Calculated properties

Formula & Functional & Remark & Reaction energy from total electronic energies [eV] & Reaction free energy ΔG(T = 200 °C, p$_{i}$ = 1 bar for each gas) [eV] & Reaction free energy ΔG(T = 300 °C, p$_{i}$ = 1 bar for each gas) [eV] & Reaction free energy ΔG(T = 400 °C, p$_{i}$ = 1 bar for each gas) [eV] \\
\hline
reaction 6 AlH3(N(CH3)3)(g) + WCl6(g) → W(s) + 6 AlCl(g) + 6 N(CH3)3(g) + 9 H2(g) & rev-vdW-DF2 & this method missed its lab check, putting depositions too far uphill & 3.72 & -5.91 & -7.77 & -9.64 \\